| compound | space group | system | theory | remark | result |
|---|---|---|---|---|---|
| bixbyite In2O3 | Ia-3 | Te on O's site, net spin 1 μB at charge +5 and 0 μB at charge +4 | DD-r2SCAN | one charge is never the lowest (negative U); it has rearranged away from the named sites; an unsure charge correction | transition level above valence band (+5/+4) 0.98 eV; transition level below conduction band (+5/+4) 2.53 eV |
| w-AlN | - | titanium-for-aluminum substitution, total magnetic moment 1 μB for q = 0 and 2 μB for q = -1 | HSE | - | transition level above valence band (0/-1) 4.93 eV; transition level below conduction band (0/-1) 0.66 eV |
| S-site In in free-standing 1T-HfS2 single layer | - | - | dielectric-dependent range-separated hybrid r2SCAN | a shallow level, mostly set by the cell's size; depends on the cell's size; such values missed their lab check | transition level above valence band (+1/0) 2.40 eV; transition level below conduction band (+1/0) 0.66 eV; transition level relative to the vacuum level (+1/0) -5.10 eV |
| zincblende GeSi | #216 | niobium-for-silicon substitution | HSE | less sure for a partly filled d or f shell; a charge may not be stable | transition level above valence band (+1/0) 0.10 eV |
| cubic Sc2O3 | - | silicon at an interstitial site | r2SCAN with HSE06 band edges | a lower state may be missing; a charge may not be stable; the host's gap may be too narrow | transition level above valence band (+1/0) 4.50 eV; transition level below conduction band (+1/0) 1.19 eV |
| diamond-cubic Ge | Fd-3m | vacancy of Ge next to interstitial O, net spin 0 μB at charge 0 and 1 μB at charge -1 | r²SCAN | depends on the cell's size; this method missed its lab check | transition level above valence band (0/-1) 0.15 eV; transition level below conduction band (0/-1) 0.30 eV |
| Zn4SeS3 | #215 | tin-for-sulfur substitution, atomically ordered alloy | HSE | the host's gap may be too narrow | transition level above valence band (0/-1) 2.21 eV; transition level below conduction band (0/-1) 0.82 eV |
| luzonite AlGa3As4 | - | tantalum-for-aluminum substitution, atomically ordered alloy | DD-RSH-CAM | spin-orbit coupling matters here, and is left out; less sure for a partly filled d or f shell; a charge may not be stable | transition level above valence band (+2/+1) 0.27 eV; transition level below conduction band (+2/+1) 1.62 eV |
| Se-site Sb in free-standing 1T-SnSe2 single layer | - | - | dielectric-dependent range-separated hybrid r2SCAN | a shallow level, mostly set by the cell's size; depends on the cell's size; one charge is never the lowest (negative U); such values missed their lab check | transition level above valence band (+1/0) 1.62 eV; transition level below conduction band (+1/0) 0.74 eV; transition level relative to the vacuum level (+1/0) -5.43 eV |
| β-Si3N4 | - | nitrogen vacancy adjacent to a hafnium-for-silicon substitution, N site, CN = 3 (Si), d_avg = 1.74 Å, M = 1 μB (q = -2), 0 μB (q = -3) | r²SCAN | this method missed its lab check | transition level above valence band (-2/-3) 4.82 eV; transition level below conduction band (-2/-3) 0.17 eV |
| rutile TiO2 | - | sodium-for-titanium substitution | HSE | the host's gap is unsure | transition level above valence band (+1/-1) 0.72 eV; transition level below conduction band (+1/-1) 2.70 eV; transition level above valence band (-1/-3) 0.82 eV; transition level below conduction band (-1/-3) 2.60 eV |
| 4H-SiC | P63mc | interstitial C next to interstitial O, net spin 0 μB at charge +2 and 1 μB at charge +1 | HISS | this method missed its lab check | transition level above valence band (+2/+1) 1.31 eV; transition level below conduction band (+2/+1) 2.37 eV |